Computed values

crystal  symmetry  system  theory  remark  result
cubic indium(III) oxide  -  sulfur-on-oxygen substitution, charge +1, spin 1/2, about C1 symmetry, nucleus: In with 6 O at 2.12 to 2.25 Å, 3.57 Å from the atom with the most spin  DD-PBE0 on HSE06 geometries  this charge is never the stable one  quadrupole coupling eQVzz/h of ¹¹⁵In 138 MHz; net spin on the atom (in its Voronoi cell) -0.004 electrons
InGaZnO4  P2/m  Ir on Ga's site, Ga and Zn ordered in rows, charge +1, spin 1/2, about Cs symmetry, nucleus: In with 6 O at 2.16 to 2.23 Å, 5.0 Å from the atom with the most spin, mean of 2 alike  HSE06 hybrid DFT  -  quadrupole coupling eQVzz/h of ¹¹⁵In 187 MHz; field-gradient asymmetry η 0.46; net spin on the atom (in its Voronoi cell) 0.000 electrons